r2SCAN predicts that monoclinic YBiO3 in C2/c, #15 has an electrons per atom (filled shells, O 2p) of 5.0 and a band centre from the valence band top (filled shells, O 2p) of -1.71 eV.

r2SCAN gives Nd3WO6(BO3) in P63 an electrons per atom (filled shells, O 2p) of 4.9 and a band centre from the valence band top (filled shells, O 2p) of -1.99 eV.

r2SCAN predicts that hexagonal V4InGeN2 in P-6m2, #187 has an electrons per atom (filled shells, V 3d) of 3.8, a band centre from the Fermi level (filled shells, V 3d) of -2.46 eV, an electrons per atom (filled shells, In 5s) of 1.1, a band centre from the Fermi level (filled shells, In 5s) of -6.03 eV, an electrons per atom (filled shells, In 5p) of 2.3 and a band centre from the Fermi level (filled shells, In 5p) of -3.49 eV.

r2SCAN+U+rVV10 predicts that triclinic RbHgFe2I8 in P1, #1 has an electrons per atom (filled shells, Rb 4p) of 6.0, a band centre from the valence band top (filled shells, Rb 4p) of -10.02 eV, an electrons per atom (filled shells, Hg 5d) of 10, a band centre from the valence band top (filled shells, Hg 5d) of -6.41 eV, an electrons per atom (filled shells, Fe 3d) of 6.2 and a band centre from the valence band top (filled shells, Fe 3d) of -4.66 eV.

r2SCAN gives Mn5GeSi2 in Amm2 an electrons per atom (filled shells, Si 3p) of 3.2 and a band centre from the Fermi level (filled shells, Si 3p) of -4.24 eV.

r2SCAN+U predicts that triclinic MgAl2VO6 in P1, #1 has an electrons per atom (filled shells, Al 3p) of 0.7, a band centre from the valence band top (filled shells, Al 3p) of -5.18 eV, an electrons per atom (filled shells, V 3d) of 2.9, a band centre from the valence band top (filled shells, V 3d) of -3.46 eV, an electrons per atom (filled shells, O 2p) of 5.1 and a band centre from the valence band top (filled shells, O 2p) of -3.71 eV.

r2SCAN+rVV10 gives orthorhombic Ba7Ga4Sb9 in Pmmn, #59 an electrons per atom (filled shells, Ba 5p) of 6.0, a band centre from the Fermi level (filled shells, Ba 5p) of -14.02 eV, an electrons per atom (filled shells, Ga 4s) of 1.2, a band centre from the Fermi level (filled shells, Ga 4s) of -7.23 eV, an electrons per atom (filled shells, Ga 4p) of 2.2 and an electrons per atom (filled shells, Sb 5s) of 1.7.

r2SCAN predicts that Ca2Pd3Ga4Al in P-4m2 has an electrons per atom (filled shells, Al 3p) of 2.3 and a band centre from the Fermi level (filled shells, Al 3p) of -3.50 eV.

r2SCAN gives YSc3Zr2 in Cmcm an electrons per atom (filled shells, Y 4d) of 2.3, a band centre from the Fermi level (filled shells, Y 4d) of -1.01 eV, an electrons per atom (filled shells, Sc 3d) of 1.8, a band centre from the Fermi level (filled shells, Sc 3d) of -0.89 eV, an electrons per atom (filled shells, Zr 4d) of 3.1 and a band centre from the Fermi level (filled shells, Zr 4d) of -1.18 eV.

r2SCAN+U predicts that rhombohedral Co2CrTi3(PO4)6 in R3, #146 has an electrons per atom (filled shells, P 3p) of 1.0, a band centre from the valence band top (filled shells, P 3p) of -7.85 eV, an electrons per atom (filled shells, O 2p) of 5.0 and a band centre from the valence band top (filled shells, O 2p) of -5.62 eV.

r2SCAN predicts that tetragonal Y12Fe3In2 in I4/mmm, #139 has an electrons per atom (filled shells, In 5p) of 2.7 and a band centre from the Fermi level (filled shells, In 5p) of -1.53 eV.

r2SCAN predicts that orthorhombic TbPdAs in Pnma, #62 has an electrons per atom (filled shells, As 4p) of 3.8 and a band centre from the Fermi level (filled shells, As 4p) of -3.83 eV.

r2SCAN+rVV10 gives cubic Cs2KRuCl6 in Fm-3m, #225 an electrons per atom (filled shells, Cs 5p) of 6.0, a band centre from the valence band top (filled shells, Cs 5p) of -7.74 eV, an electrons per atom (filled shells, K 3p) of 6.0, a band centre from the valence band top (filled shells, K 3p) of -13.11 eV, an electrons per atom (filled shells, Ru 4d) of 6.5 and a band centre from the valence band top (filled shells, Ru 4d) of -2.37 eV.

r2SCAN gives tetragonal Rh5PdAl4 in P4/mmm, #123 an electrons per atom (filled shells, Rh 4d) of 8.5, a band centre from the Fermi level (filled shells, Rh 4d) of -3.02 eV, an electrons per atom (filled shells, Pd 4d) of 9.3, a band centre from the Fermi level (filled shells, Pd 4d) of -2.47 eV, an electrons per atom (filled shells, Al 3p) of 2.0 and a band centre from the Fermi level (filled shells, Al 3p) of -4.50 eV.

r2SCAN+U predicts that orthorhombic CuCd(AsO4)(OH) in Pnma, #62 has an electrons per atom (filled shells, As 4s) of 0.5, a band centre from the valence band top (filled shells, As 4s) of -8.86 eV, an electrons per atom (filled shells, As 4p) of 1.2, a band centre from the valence band top (filled shells, As 4p) of -4.95 eV, an electrons per atom (filled shells, O 2p) of 5.1 and a band centre from the valence band top (filled shells, O 2p) of -3.07 eV.

r2SCAN+rVV10 gives trigonal KCuZrCl6 in P-31c, #163 an electrons per atom (filled shells, K 3p) of 6.0, a band centre from the valence band top (filled shells, K 3p) of -13.75 eV, an electrons per atom (filled shells, Cu 3d) of 9.9, a band centre from the valence band top (filled shells, Cu 3d) of -0.48 eV, an electrons per atom (filled shells, Zr 4d) of 2.4 and an electrons per atom (filled shells, Cl 3p) of 5.5.

r2SCAN predicts that monoclinic LaPt3Au9 in C2/m, #12 has an electrons per atom (filled shells, Au 5d) of 9.7 and a band centre from the Fermi level (filled shells, Au 5d) of -4.29 eV.

r2SCAN predicts that EuPtSi in P213 has an electrons per atom (filled shells, Si 3p) of 2.8 and a band centre from the Fermi level (filled shells, Si 3p) of -3.31 eV.

r2SCAN gives Hf2ON2 in C2/m an electrons per atom (filled shells, Hf 5d) of 1.9, a band centre from the valence band top (filled shells, Hf 5d) of -3.39 eV, an electrons per atom (filled shells, O 2p) of 5.0, a band centre from the valence band top (filled shells, O 2p) of -3.71 eV, an electrons per atom (filled shells, N 2p) of 4.2 and a band centre from the valence band top (filled shells, N 2p) of -2.34 eV.

r2SCAN+rVV10 gives monoclinic C8H9F2N3O4 in P21, #4 an electrons per atom (filled shells, N 2p) of 3.3, a band centre from the valence band top (filled shells, N 2p) of -4.98 eV, an electrons per atom (filled shells, F 2p) of 5.3 and a band centre from the valence band top (filled shells, F 2p) of -4.61 eV.

r2SCAN gives orthorhombic Ag8Au4Bi in Pmm2, #25 an electrons per atom (filled shells, Ag 4d) of 9.9, a band centre from the Fermi level (filled shells, Ag 4d) of -4.66 eV, an electrons per atom (filled shells, Au 5d) of 9.8, a band centre from the Fermi level (filled shells, Au 5d) of -4.25 eV, an electrons per atom (filled shells, Bi 6s) of 1.9 and a band centre from the Fermi level (filled shells, Bi 6s) of -11.20 eV.

r2SCAN gives rhombohedral MnFeZnN in R3m, #160 an electrons per atom (filled shells, N 2p) of 4.4 and a band centre from the Fermi level (filled shells, N 2p) of -6.08 eV.

r2SCAN predicts that orthorhombic Sc6NiGa5 in Cmmm, #65 has an electrons per atom (filled shells, Ga 4p) of 2.5 and a band centre from the Fermi level (filled shells, Ga 4p) of -2.63 eV.

r2SCAN gives AgZn2F6 in C2/m an electrons per atom (filled shells, Ag 4d) of 9.3, a band centre from the valence band top (filled shells, Ag 4d) of -2.43 eV, an electrons per atom (filled shells, Zn 3d) of 9.9, a band centre from the valence band top (filled shells, Zn 3d) of -3.76 eV, an electrons per atom (filled shells, F 2p) of 5.7 and a band centre from the valence band top (filled shells, F 2p) of -3.49 eV.

r2SCAN predicts that tetragonal CeGdO2Te in I4mm, #107 has an electrons per atom (filled shells, Te 5p) of 4.7 and a band centre from the valence band top (filled shells, Te 5p) of -2.90 eV.

r2SCAN gives tetragonal La3CuZn2 in P4/mmm, #123 an electrons per atom (filled shells, Zn 3d) of 9.9 and a band centre from the Fermi level (filled shells, Zn 3d) of -7.20 eV.

r2SCAN predicts that Ca2Pd4Ga3Al in P-4m2 has an electrons per atom (filled shells, Pd 4d) of 9.3, a band centre from the Fermi level (filled shells, Pd 4d) of -3.63 eV, an electrons per atom (filled shells, Ga 4s) of 1.3, a band centre from the Fermi level (filled shells, Ga 4s) of -6.61 eV, an electrons per atom (filled shells, Ga 4p) of 2.3 and a band centre from the Fermi level (filled shells, Ga 4p) of -2.92 eV.

r2SCAN+rVV10 gives ZrTe2 in P63mc an electrons per atom (filled shells, Zr 4d) of 2.8, an electrons per atom (filled shells, Te 5s) of 1.8, a band centre from the Fermi level (filled shells, Te 5s) of -11.12 eV, an electrons per atom (filled shells, Te 5p) of 4.4 and a band centre from the Fermi level (filled shells, Te 5p) of -2.69 eV.

r2SCAN predicts that Rh3SbTe in Pmc21 has an electrons per atom (filled shells, Te 5s) of 1.7, a band centre from the Fermi level (filled shells, Te 5s) of -12.61 eV, an electrons per atom (filled shells, Te 5p) of 3.9 and a band centre from the Fermi level (filled shells, Te 5p) of -4.58 eV.

r2SCAN predicts that tetragonal La2CuZn4Ga3 in P-4m2, #115 has an electrons per atom (filled shells, Zn 3d) of 9.9, a band centre from the Fermi level (filled shells, Zn 3d) of -7.38 eV, an electrons per atom (filled shells, Ga 4s) of 1.4, a band centre from the Fermi level (filled shells, Ga 4s) of -6.45 eV, an electrons per atom (filled shells, Ga 4p) of 2.9 and a band centre from the Fermi level (filled shells, Ga 4p) of -2.37 eV.

r2SCAN predicts that monoclinic Cs3YAc2O6 in C2/m, #12 has an electrons per atom (filled shells, Ac 5f) of 0.5, a band centre from the valence band top (filled shells, Ac 5f) of -1.13 eV, an electrons per atom (filled shells, O 2p) of 5.0 and a band centre from the valence band top (filled shells, O 2p) of -1.00 eV.

r2SCAN gives orthorhombic Sc2AgGa3 in Pmm2, #25 an electrons per atom (filled shells, Ga 4p) of 2.4 and a band centre from the Fermi level (filled shells, Ga 4p) of -3.10 eV.